Formula & Symmetry & System & Method & Result \\
\hline
Mo & Im-3m & H-H pair (interstitial H), 108-site supercell & DFT (r2SCAN) & H–H interatomic distance (most energetically favourable geometry identified) 3.14 angstrom \\
H + Si(CH3)4 → H2 + Si(CH2)(CH3)3 (abstraction, gas phase) & - & - & ωB97X-D3(BJ) & length of the new H-H bond in the second product 0.76 angstrom; Mayer bond order of the new H-H bond in the second product 1.00 \\
reactant complex of the gas-phase protolysis WH2Cp2 + H2O2 → WH(OOH)Cp2 + H2 & - & singlet & ωB97X-D3(BJ) & H–H distance (bond formed in the reaction) 1.79 angstrom; MBO(H–H) for the bond made in the reaction 0.05 \\
gas-phase abstraction SiH(N(CH3)2)3 + H → SiH(N(CH2)(CH3))(N(CH3)2)2 + H2 & - & - & ωB97X-D3(BJ) & length of the new H-H bond in the second product 0.76 angstrom; Mayer bond order of the new H-H bond in the second product 1.00 \\